Simulation summary

formula; system; functional; highest occupied orbital eigenvalue εH at 0.35 Å [eV]; highest occupied orbital eigenvalue εH at 0.4 Å [eV]; highest occupied orbital eigenvalue εH at 0.45 Å [eV]; highest occupied orbital eigenvalue εH at 0.5 Å [eV]; highest occupied orbital eigenvalue εH at 0.6 Å [eV]; highest occupied orbital eigenvalue εH at 0.7 Å [eV]
an isolated pair of neutral Tc and Re atoms; lowest electronic state found; scalar-relativistic r2SCAN; -3.81; -3.21; -3.35; -3.47; -2.41; -4.05